With r2SCAN, we obtain for Ag₃Bi₂SbTe₆ (space group P3̄m1) a volume of 29.2 Å³/atom.